MnAu8Zn2 (C2/m) / r2SCAN meta-GGA / principal EFG component V$_{zz}$ at the Mn site: -1.62 ×10²¹ V/m² / (V$_{xx}$ − V$_{yy}$)/V$_{zz}$ at the Mn site: 0.38 / absolute value of eQV_zz/h at the manganese nucleus: 12.9 MHz / highest Mn NQR frequency: 3.77 MHz / principal EFG component V$_{zz}$ at the Zn site: 1.98 ×10²¹ V/m² / (V$_{xx}$ − V$_{yy}$)/V$_{zz}$ at the Zn site: 0.65
C$_{7}$H$_{12}$CuN$_{5}$S$_{3}$ (P2$_{1}$/m) / r2SCAN+rVV10 / principal EFG component V$_{zz}$ at the Cu site: 11.0 ×10²¹ V/m² / (V$_{xx}$ − V$_{yy}$)/V$_{zz}$ at the Cu site: 0.22 / absolute value of eQV_zz/h at the copper nucleus: 58.4 MHz / highest Cu NQR frequency: 29.4 MHz
CsPbHgBr$_{3}$ (C2/m) / r2SCAN+rVV10 / principal EFG component V$_{zz}$ at the Cs site: 1.46 ×10²¹ V/m² / (V$_{xx}$ − V$_{yy}$)/V$_{zz}$ at the Cs site: 0.63 / absolute value of eQV_zz/h at the cesium nucleus: 0.121 MHz / highest Cs NQR frequency: 0.025 MHz / principal EFG component V$_{zz}$ at the Pb site: -14.1 ×10²¹ V/m² / (V$_{xx}$ − V$_{yy}$)/V$_{zz}$ at the Pb site: 0.03
Ba$_{2}$AgGeSi$_{2}$ (Fmmm) / r2SCAN meta-GGA / principal EFG component V$_{zz}$ at the Ag site: 17.0 ×10²¹ V/m² / (V$_{xx}$ − V$_{yy}$)/V$_{zz}$ at the Ag site: 0.33 / principal EFG component V$_{zz}$ at the Ge site: 4.51 ×10²¹ V/m² / (V$_{xx}$ − V$_{yy}$)/V$_{zz}$ at the Ge site: 0.64 / absolute value of eQV_zz/h at the germanium nucleus: 21.4 MHz / highest Ge NQR frequency: 3.44 MHz
C10H8ClN (Pca21) / r2SCAN+rVV10 / principal EFG component V$_{zz}$ at the N site: -9.20 ×10²¹ V/m² / (V$_{xx}$ − V$_{yy}$)/V$_{zz}$ at the N site: 0.15 / absolute value of eQV_zz/h at the nitrogen nucleus: 4.55 MHz / highest N NQR frequency: 3.58 MHz / principal EFG component V$_{zz}$ at the Cl site: 35.2 ×10²¹ V/m² / (V$_{xx}$ − V$_{yy}$)/V$_{zz}$ at the Cl site: 0.15
PaVSiO$_{6}$ (P312) / r2SCAN meta-GGA / principal EFG component V$_{zz}$ at the V site: 9.67 ×10²¹ V/m² / (V$_{xx}$ − V$_{yy}$)/V$_{zz}$ at the V site: 0.01 / absolute value of eQV_zz/h at the vanadium nucleus: 12.2 MHz / highest V NQR frequency: 2.61 MHz / principal EFG component V$_{zz}$ at the Si site: 0.10 ×10²¹ V/m² / (V$_{xx}$ − V$_{yy}$)/V$_{zz}$ at the Si site: 0.04
Ti$_{4}$MnBe$_{3}$ (P4/mmm) / r2SCAN meta-GGA / principal EFG component V$_{zz}$ at the Mn site: 2.82 ×10²¹ V/m² / (V$_{xx}$ − V$_{yy}$)/V$_{zz}$ at the Mn site: 0.00 / absolute value of eQV_zz/h at the manganese nucleus: 22.5 MHz / highest Mn NQR frequency: 6.76 MHz
Cs$_{5}$TlCl$_{6}$ (C2/m) / r2SCAN+rVV10 / principal EFG component V$_{zz}$ at the Tl site: 0.42 ×10²¹ V/m² / (V$_{xx}$ − V$_{yy}$)/V$_{zz}$ at the Tl site: 0.66
Ba$_{2}$YbAmO$_{6}$ (C2/m) / r2SCAN meta-GGA / principal EFG component V$_{zz}$ at the Ba site: -4.34 ×10²¹ V/m² / (V$_{xx}$ − V$_{yy}$)/V$_{zz}$ at the Ba site: 0.60 / absolute value of eQV_zz/h at the barium nucleus: 24.8 MHz / highest Ba NQR frequency: 13.1 MHz
triclinic NaCu2UBr8 (P-1, No. 2) / r2SCAN+U / principal EFG component V$_{zz}$ at the Na site: -0.38 ×10²¹ V/m² / (V$_{xx}$ − V$_{yy}$)/V$_{zz}$ at the Na site: 0.39 / absolute value of eQV_zz/h at the sodium nucleus: 0.957 MHz / highest Na NQR frequency: 0.490 MHz / principal EFG component V$_{zz}$ at the Cu site: 9.67 ×10²¹ V/m² / (V$_{xx}$ − V$_{yy}$)/V$_{zz}$ at the Cu site: 0.26
V$_{3}$AlH$_{3}$ (Pm-3n) / r2SCAN meta-GGA / principal EFG component V$_{zz}$ at the V site: -4.33 ×10²¹ V/m² / (V$_{xx}$ − V$_{yy}$)/V$_{zz}$ at the V site: 0.00 / absolute value of eQV_zz/h at the vanadium nucleus: 5.44 MHz / highest V NQR frequency: 1.17 MHz / principal EFG component V$_{zz}$ at the Al site: 0.00 ×10²¹ V/m² / principal EFG component V$_{zz}$ at the H site: 0.57 ×10²¹ V/m²
Sr$_{2}$SnSb$_{2}$ (P4/mbm) / r2SCAN+rVV10 / principal EFG component V$_{zz}$ at the Sb site: -30.5 ×10²¹ V/m² / (V$_{xx}$ − V$_{yy}$)/V$_{zz}$ at the Sb site: 0.64 / absolute value of eQV_zz/h at the antimony nucleus: 400 MHz / highest Sb NQR frequency: 112 MHz